Calculated properties

PtAgKF6 (P312) (-2% (0001) biaxial strain) was studied in DFT (PBEsol), where its mean atomic volume equals 18 Å^3/atom. Within DFT (PBEsol), Ni4Pt4Fe (I4/mmm) (-0.8% [100] uniaxial strain) is found to have a mean atomic volume of 13 Å^3/atom. ScCu2Al3 (P6/mmm) was studied in DFT (PBEsol), where its density equals 4.534 g/cc, its average nearest-neighbor distance ⟨dNN⟩ equals 2.573 Å, its lattice parameter along the a axis equals 5.188 Å, its unit-cell edge length c equals 3.975 Å and its average Sc-site bond length (18 nearest neighbors) equals 3.177 Å. Nb3CrC3 (R3m) (+1.5% biaxial strain in the (0001) plane, other dimensions held) was studied in r2SCAN meta-GGA, where its calculated bandgap equals 0.0 eV.